DFT-PBEsol run on InBN₂ [P4̄m2] (remark: doubtful: the cell and its end members may not have kept one structure) finished: enthalpy of mixing ΔH_mix from the F4̄3m end members BN and InN = 592.0 meV atom⁻¹